optB88-vdW predicts that GaAlSSe2 (#160) has a formation energy of -0.85 eV/atom.
LAK predicts that SnRe3 (#223) has a formation energy of 0.71 eV/atom.